DFT results

When a (11-20)-oriented surface of Pd3Mg2Sb (P-3m1) (9.1 Å film) is calculated with r2SCAN meta-GGA, the nearest-neighbor distance averaged over all atoms is 2.681 Å, the distance between the top and bottom atomic planes of the slab is 7.085 Å and the minimum interatomic distance is 2.609 Å.

When the (100) surface of Mg3ZnAl (C2/m) (10.4 Å film) is calculated with r2SCAN meta-GGA, the nearest-neighbor distance averaged over all atoms is 2.747 Å, the distance between the top and bottom atomic planes of the slab is 9.117 Å and the minimum interatomic distance is 2.627 Å.

We ran r2SCAN meta-GGA on a (110)-oriented surface of IrSr2Ge (Amm2) (9.5 Å film) and found that its nearest-neighbor distance averaged over all atoms is 2.736 Å, its distance between the top and bottom atomic planes of the slab is 7.987 Å and its minimum interatomic distance is 2.360 Å.

When the (010) surface of InAl3As3Sb (Cm) (6.3 Å film) is calculated with HSE06 hybrid DFT, the nearest-neighbor distance averaged over all atoms is 2.491 Å, the distance between the top and bottom atomic planes of the slab is 4.855 Å and the minimum interatomic distance is 2.418 Å.